DFT results

## monoclinic RuAgLi2Cl8 (P2/m)
HSE06 results
theoretical E_g^dir: 1.33 eV